Calculated properties

Calculations on AlNH3PO4 [P3, trigonal] with HSE06 yield a calculated band gap E_g of 7.02 eV.
Calculations on CaSiAs2 (110) [I-42d, tetragonal] with r²SCAN yield a surface formation energy of 0.60 J/m2.
Calculations on RbY3C5N10 [P2_1/m, monoclinic] with r²SCAN yield a net spin moment of 0.00 μ_B/atom.
Calculations on Pd9Se [P4/nmm, tetragonal] with r²SCAN+rVV10 yield a theoretical density of 10.86 g/cm3, a signed distance to the hull of all other phases (positive above) of 31 meV per atom, a cohesive energy of 4.33 eV per atom and a D(E_F) of 1.26 per eV per atom.
Calculations on WTa3Zn2Ba6O18 [I4/mmm, tetragonal] with r²SCAN yield a shear modulus of 78 GPa and an elastic modulus (E) of 199 GPa.
Calculations on Bi3Se4 [R-3m, rhombohedral] with r²SCAN+D4 yield an energy of exfoliation of 15.9 meV/Å^2 and an E_exf (no vdW term) of 4.7 meV/Å^2.
With r²SCAN, we obtain for LiPr2Ni2 [Cmmm] (remark: 4f moments left out; the magnetic order is undecided) a maximum local magnetic moment of 0.03 Bohr magnetons, a volume magnetization μ_0M of 0.03 T and a magnitude of the spin polarisation of the Fermi-level density of states of 0.00 %.
With r²SCAN+rVV10, we obtain for InCuLa2S5 [Cmc2_1, orthorhombic] a net spin moment of 0.00 μ_B/atom.
With HSE06, we obtain for AgLi11F12 [Pmmm, orthorhombic] a calculated band gap including spin-orbit coupling of 5.29 eV.
Calculations on interstitial He in AcO [Fm-3m] with r²SCAN yield a binding energy of an extra helium atom to the host lattice of -1.59 eV, a change in cell volume induced by one extra helium atom of 6.8 Å³ and a change in total magnetic moment of the cell on adding one He atom of 0.00 Bohr magnetons.
With r²SCAN, we obtain for Mn4CrSi2 [Ibam, orthorhombic] a maximum local magnetic moment of 3.44 Bohr magnetons, a volume magnetization μ_0M of 0.23 T and a magnitude of the spin polarisation of the Fermi-level density of states of 31 %.
With r²SCAN, we obtain for Ba5Ag6C32 [P2/m] a net spin moment of 0.00 μ_B/atom.
With PBEsol, we obtain for Be2Mo [Fd-3m, cubic] a minimum directional plasma frequency of 3.32 eV, an intraband plasma frequency maximised over crystal directions of 3.32 eV, an ω_p (E ∥ a) of 3.32 eV, a plasma frequency ω_p along b of 3.32 eV, an intraband plasma frequency for c-axis polarisation of 3.32 eV and a v_F (rms) of 5.02 10⁵ m/s.
With HSE06, we obtain for SnMg2PbO6 [R3, rhombohedral] an E_form of -1.84 eV per atom.
Calculations on CaBe2N2 [I4/mcm] with r²SCAN yield a mean atomic volume of 10.6 Å^3/atom.
With HSE06, we obtain for BeLu2SiO6 [P2_1/c, monoclinic] a calculated band gap E_g of 8.01 eV.
Calculations on ordered HfGa0.5Al0.5 [C2/m, monoclinic] with r²SCAN yield a shear modulus of 78 GPa and an elastic modulus (E) of 193 GPa.
With evGW0, we obtain for Sr2Cd2P2Se [R-3m] a calculated band gap E_g of 2.09 eV.
Calculations on ordered MgHf0.5Zr0.5O3 [R3, rhombohedral] with HSE06, of the electrons alone, at long wavelengths yield a double refraction of 0.130 and a refr. index of 1.897.
With r²SCAN, we obtain for NbMg2Li3O6 [Fddd, orthorhombic] a theoretical density of 3.87 g/cm3, a signed distance to the hull of all other phases (positive above) of -3 meV per atom and a cohesive energy of 5.38 eV per atom.
With r²SCAN, quasi-harmonic to first order, we obtain for rock-salt NbC [Fm-3m] a direction-averaged linear expansion coefficient α_L(300 K) computed with the r2SCAN functional of 6.7 ×10⁻⁶ K⁻¹, a mean α_L (r²SCAN, 300–1000 K) of 7.9 ×10⁻⁶ K⁻¹, an average Grüneisen parameter at room temperature (r2SCAN) of 2.21 and a thermal pressure coefficient αK_T at room temperature calculated with r²SCAN of 6.16 MPa/K. Measurements on it find a linear thermal expansion coefficient of 7 10⁻⁶/K (approximate).
Calculations on ordered CdSiAs1.5P0.5 [C2, monoclinic] with B3LYP yield a calculated band gap E_g of 1.62 eV.
Calculations on Ni2Co (01-11) [P-3m1, trigonal] with r²SCAN yield a WF of 4.96 eV.
Calculations on UKO3 [Pm-3m, cubic] with r²SCAN yield an E_form of -3.20 eV per atom. Experiment gives UKO3 (Pm-3m) a formation enthalpy of -1522.9 kJ/mol (powder, 298.15 K, solution calorimetry).
Calculations on Pb2GaHf4N2 [P-6m2, hexagonal] with r²SCAN yield a net spin moment of 0.00 μ_B/atom.
With r²SCAN+rVV10, we obtain for PbPdO2 [Imma] a shear modulus of 20 GPa and an elastic modulus (E) of 56 GPa.
With r²SCAN, we obtain for Zr12Sn2TaMoO32 [Fmm2] an E_form of -3.30 eV per atom.
With HSE06, we obtain for OsBa2LiO6 [Fm-3m, cubic] a calculated E_g^dir of 1.15 eV.
With PET-MAD corrected by r²SCAN+rVV10, by classical dynamics, we obtain for TaCa3F11 [P-1, triclinic] (element: F, temperature: 800, vacancies: 0) (remark: an upper limit) a log₁₀ D*_F (800 K, perfect crystal, MD with DFT-corrected potential, value or upper limit) of -7.08 cm²/s and a log₁₀ σ_F (ionic, 800 K, perfect crystal, value or upper limit) of -1.98 log₁₀ of S/cm.
With r²SCAN+rVV10, we obtain for Pr3RhTe4 [I-42d] (remark: 4f moments left out) a net spin moment of 0.00 μ_B/atom.
Calculations on Ta6OsHfLa4Rb4O28 [Cm, monoclinic] with r²SCANh yield an E_form of -3.06 eV per atom.
With TDDFT on the F centre (PBE0, in an embedded cluster), we obtain for BaO [P63/mmc] a band-averaged optical absorption energy of the F centre calculated with TD-DFT of 2.18 eV, a TD-DFT energy of the lowest component of the F-centre absorption band of 1.92 eV and a F-band splitting from TDDFT of 0.77 eV.